Within r2SCAN+rVV10, Pd2PtP4S2 (space group P2_1/c) is found to have a formation energy from the elements of -0.6 eV atom⁻¹.
Within HSEsol, Sb4BO6(BO3) (space group P2_1) is found to have a formation energy from the elements of -1.7 eV atom⁻¹.
Within DFT-r2SCAN, CaCdO2 (space group P4/mmm) is found to have a formation energy from the elements of -2.3 eV atom⁻¹.
Within r2SCAN+rVV10, ZnBe2Se3 (space group Cc) is found to have a formation energy from the elements of -0.9 eV atom⁻¹.
ordered Sn0.2Si0.8 (space group R-3m) was studied in DFT-r2SCAN, where its formation energy from the elements equals 0.1 eV atom⁻¹.
HfO2 (space group Pbca) was studied in DFT-r2SCAN, where its formation energy from the elements equals -3.8 eV atom⁻¹. Experimentally, HfO2 (monoclinic, P21/c) has a formation enthalpy of -1144.7 kJ/mol, or -3.9547 eV/atom (298 K).
Ti7Pd9Sb9 (space group P-4n2) was studied in DFT-r2SCAN, where its formation energy from the elements equals -0.6 eV atom⁻¹.
zinc-blende HgSe was studied in r2SCAN+D4, where its formation energy from the elements equals -0.2 eV atom⁻¹. Experiment gives HgSe (F-43m) a formation enthalpy of -10.4 kcal/mol (298 K).
ZnIn7Ga2ON9 (space group Cm) was studied in DFT-r2SCAN, where its formation energy from the elements equals -0.3 eV atom⁻¹.
Within r2SCAN+rVV10, RbBeP (space group P6_3/mmc) is found to have a formation energy from the elements of -0.5 eV atom⁻¹.
CoNi2Ga2Ge (space group Cmmm) was studied in DFT-r2SCAN, where its formation energy from the elements equals -0.3 eV atom⁻¹.
Cu3SiH (space group Pm-3m) was studied in DFT-PBEsol, where its formation energy from the elements equals 0.1 eV atom⁻¹.
Within r2SCAN0, K2Hf3O6(O2) (space group P2_1/m) is found to have a formation energy from the elements of -3.0 eV atom⁻¹.
Within r2SCAN+U, PrRuO4 (space group P21/c) is found to have a formation energy from the elements of -2.2 eV atom⁻¹.
Within r2SCAN+rVV10, CHOF3 (space group Cmc2_1) is found to have a formation energy from the elements of -1.7 eV atom⁻¹.
TlMnO2 (space group P-1) was studied in r2SCAN+U, where its formation energy from the elements equals -1.5 eV atom⁻¹.